Crystal, Case, Method, Remark, Result
gaseous SiF4(NHMe2), name: (dimethylamine)tetrafluorosilicon, binary-encounter-Bethe (BEB) theory on G0W0 levels//ωB97X-D3(BJ), not checked against measurements, total ionization cross section at an incident electron energy of 15 eV 0.263 Å²; total ionization cross section at an incident electron energy of 20 eV 2.56 Å²; total ionization cross section at an incident electron energy of 30 eV 7.29 Å²; total ionization cross section at an incident electron energy of 50 eV 12.2 Å²; total ionization cross section at an incident electron energy of 70 eV 14.0 Å²; total ionization cross section at an incident electron energy of 100 eV 14.6 Å²
gaseous WF5Cl, name: chloropentafluorotungsten, binary-encounter-Bethe (BEB) theory on G0W0 levels//ωB97X-D3(BJ), not checked against measurements, total ionization cross section at an incident electron energy of 15 eV 0.293 Å²; total ionization cross section at an incident electron energy of 20 eV 2.14 Å²; total ionization cross section at an incident electron energy of 30 eV 6.12 Å²; total ionization cross section at an incident electron energy of 50 eV 10.2 Å²; total ionization cross section at an incident electron energy of 70 eV 11.9 Å²; total ionization cross section at an incident electron energy of 100 eV 12.5 Å²
gaseous NH, name: imidogen, binary-encounter-Bethe (BEB) theory on Hartree-Fock orbitals with an ωB97M-V threshold, not checked against measurements, total ionization cross section at an incident electron energy of 15 eV 0.107 Å²; total ionization cross section at an incident electron energy of 20 eV 0.554 Å²; total ionization cross section at an incident electron energy of 30 eV 1.22 Å²